Compound, Space group, Case, Method, Ionization potential [eV]
Sn4GeTe5, I4, "(110) surface, 13.9 Å film", r2SCAN+SOC, 4.5